Computed values

compound & symmetry & theory & remark & enthalpy of formation [eV per atom] \\
\hline
TaNbVSi6 & P2 & DFT-LDA & doubtful: it includes the strain energy of another functional's geometry & -0.56 \\
Sr3Cd & Fm-3m & PET-OMAD-S (machine-learned potential) & - & -0.03 \\